Calculated properties

Compound	Symmetry	Case	Functional	Remark	Lowest optical phonon frequency at Γ (imaginary shown as negative) [cm^-1]
α-Ti	P63/mmc, #194	(0001) plane strained biaxially by +1.5%	MEAM (force field)	-	174.6
Sn2NTe	Pmm2	-	SevenNet-l3i5 (machine-learned potential)	-	-32.69
rhombohedral CdPbSSe	R3m, #160	P = 2 GPa	DFT (PBEsol)	-	70.54
cubic Sn3Eu	Pm-3m, #221	-	DFT (PBEsol)	not the ground state	53.53
trigonal Zn3SSeTe	P3m1, #156	-	PW91	-	31.42
AsSbSTe2	R3m	-	PBE+D3(BJ)	-	48.13
rhombohedral InCuC2O6	R-3, #148	-	MACE-MPA-0 (machine-learned potential)	-	87.31
fluorite CaF2	-	-	rev-vdW-DF2	-	236.2